Calculated properties

[one-shot HSE06 on r2SCAN+rVV10 orbitals and geometries] isolated slab with 6 metal-atom layers built from bulk non-polar Pbcn ZrO2 in the (100) orientation, Miller indices referred to a 5.0 × 5.6 × 5.2 Å cell, 1 H2O adsorbed per 29 Å² surface cell on each side (remark: not checked against measurements; the Pbcn crystal isn't quite a minimum; the bare film is only metastable; sensitive to the arrangement of H): ΔIP vs. bare film (bulk VBM reference, mean of both surfaces) = -0.64 eV
[r2SCAN+rVV10] freestanding (101)-oriented HfO2 thin film 8 cation layers thick, cut from the ferroelectric orthorhombic Pca2_1 phase, [001] polar axis, 1×2 in-plane cell, 1 OH⁻ per 73 Å² cell bound to the positive side, each balanced by one H⁺ bound to the negative side (remark: not checked against measurements; the bare film is only metastable; sensitive to the arrangement of H): ΔIP vs. bare film (bulk VBM reference, mean of both surfaces) = -0.14 eV